r²SCAN run on intermetallic Nb₄NiGa in P4/mcc finished: Ga–Ga nearest-neighbor distance = 2.50 angstrom, Ni–Ni nearest-neighbor distance = 2.50 angstrom, dNN(Nb–Ni) = 2.61 angstrom